DFT results

With r2SCAN+rVV10 with HSE06 band edges, we obtain for a WC-type MoP(10-11) contact to cubic CrN(100) (remark: this method failed a lab check: a barrier's change between two metals on one substrate) a Schottky barrier height for electrons of 0.436 eV and a Schottky barrier height for holes of 1.18 eV.
Calculations on Sr on InGaP2(001) with r2SCAN with HSE06 band edges (remark: this method failed a lab check: a barrier's change between two contacts on one III–V crystal; this method failed a lab check: a barrier's change between two nitrides or other such compounds on Si or Ge) yield a Schottky barrier height for electrons of 0.839 eV and a Schottky barrier height for holes of 0.894 eV.
Calculations on Fm-3m Ag(110) on Pnma Ca3AsN(100) with r2SCAN+rVV10 with HSE06 band edges (remark: this method failed a lab check: a barrier's change between two metals on one substrate) yield a Schottky barrier height for electrons of 1.19 eV and a Schottky barrier height for holes of 0.440 eV.
With r2SCAN with HSE06 band edges, we obtain for a film of Sc3Si5 on AlP(110) (remark: this method failed a lab check: a barrier's change between two contacts on one III–V crystal; this method failed a lab check: a barrier's change between two nitrides or other such compounds on Si or Ge) a Schottky barrier height for electrons of 0.608 eV and a Schottky barrier height for holes of 1.65 eV.
Calculations on a hexagonal Zr(0001) contact to cubic InSb(111)A with r2SCAN+rVV10 with HSE06 band edges (remark: this method failed a lab check: a barrier's change between two metals on one substrate) yield a Schottky barrier height for electrons of 0.0147 eV and a Schottky barrier height for holes of 0.0741 eV.
With r2SCAN+rVV10 with HSE06 band edges, we obtain for a L12 VRh3(111) contact to hexagonal MoS2(0001) (remark: this method failed a lab check: a barrier's change between two metals on one substrate) a Schottky barrier height for electrons of 0.518 eV and a Schottky barrier height for holes of 0.929 eV.
With r2SCAN+rVV10 with HSE06 band edges, we obtain for single-layer ZrSe2 in contact with Bi(0001) (remark: this method failed a lab check: a barrier's change between two contacts, against spectra) a Schottky barrier height for electrons of 0.201 eV and a Schottky barrier height for holes of 0.842 eV.
Calculations on Fm-3m Cu(111) on P63/m Si3N4(10-10), fit 2 with r2SCAN+rVV10 with HSE06 band edges (remark: this method failed a lab check: a barrier's change between two metals on one substrate) yield a Schottky barrier height for electrons of 3.99 eV and a Schottky barrier height for holes of 1.80 eV.
Calculations on a hexagonal TaB2(10-12) contact to tetragonal InGaSb2(001) [zincblende (100)] with r2SCAN+rVV10 with HSE06 band edges (remark: this method failed a lab check: a barrier's change between two metals on one substrate) yield a Schottky barrier height for electrons of -0.221 eV and a Schottky barrier height for holes of 0.333 eV.
With r2SCAN+rVV10 with HSE06 band edges, we obtain for monolayer SnO on ZrSiSe (remark: this method failed a lab check: a barrier's change between two contacts, against spectra) a Schottky barrier height for electrons of 2.26 eV and a Schottky barrier height for holes of 1.73 eV.
With r2SCAN+rVV10 with HSE06 band edges, we obtain for a rhombohedral PdCoO2(01-12) contact to tetragonal TmOI(001) (remark: this method failed a lab check: a barrier's change between two metals on one substrate; 4f levels left out) a Schottky barrier height for electrons of 2.08 eV and a Schottky barrier height for holes of 1.94 eV.
Measurements on Cu on CdSe find a Schottky barrier for electrons of 0.33 eV (300 K, n-type, highest reported value). Calculations on a fcc Cu(111) contact to cubic CdSe(110), coincidence cell 2 with r2SCAN+rVV10 with HSE06 band edges (remark: this method failed a lab check: a barrier's change between two metals on one substrate) yield a Schottky barrier height for electrons of -0.117 eV and a Schottky barrier height for holes of 1.51 eV.